Ge5SnN8 (Pm), V_N⁰ (site 4 of 8), 28-atom cell, from the pure elements; DFT (LDA) (remark: doubtful: it includes the strain energy of another functional's geometry); defect formation enthalpy ΔH_f: 2.77 eV
HfTi2NbSi8 (Pm), neutral Ti vacancy (site 1 of 2), 24-atom cell, from the pure elements; DFT-PBEsol; defect formation enthalpy ΔH_f: 2.55 eV
C4Si (R-3m), V_Si⁰, 70-atom cell, C-rich; DFT-PBEsol; defect formation enthalpy ΔH_f: 5.50 eV
Mo6GaAl (Pm-3), Al_Ga⁰, 32-atom cell, from the pure elements; DFT-PBEsol; defect formation enthalpy ΔH_f: -0.20 eV
Cd2SeTe (R3m), V_Te⁰ (site 2 of 2), 32-atom cell, from the pure elements; DFT-PBE; defect formation enthalpy ΔH_f: 2.27 eV
SnGe4Si (C2), Li_i⁰, 24-atom cell, from the pure elements; DFT-PBE; defect formation enthalpy ΔH_f: -0.07 eV
In4AlAs5 (Cm), neutral In vacancy (site 2 of 4), 30-atom cell, from the pure elements; DFT-PBE (remark: doubtful); defect formation enthalpy ΔH_f: 3.09 eV
WMoSi4 (Cmmm), Si_Mo⁰, 48-atom cell, from the pure elements; DFT-r2SCAN; defect formation enthalpy ΔH_f: 6.29 eV
bcc iron, C_i⁰, 32-atom cell, from the pure elements; DFT-PBE (remark: doubtful); defect formation enthalpy ΔH_f: 0.75 eV
cadmium metastannate (R32), V_O⁰ (4-fold site), 30-atom cell, from the pure elements; rVV10 (remark: doubtful: it includes the strain energy of another functional's geometry); defect formation enthalpy ΔH_f: 3.32 eV
Hf2ZrS6 (P-3m1), neutral Hf vacancy, 36-atom cell, from the pure elements; PET-OMat-S (machine-learned potential) (remark: doubtful: it includes the strain energy of another functional's geometry); defect formation enthalpy ΔH_f: 9.01 eV
lithium iron arsenide (P4/nmm), Li_i⁰, 24-atom cell, from the pure elements; SevenNet-l3i5 (machine-learned potential) (remark: doubtful: it relaxed to a cell whose proportions differ from the given one's by over 8%); defect formation enthalpy ΔH_f: 0.46 eV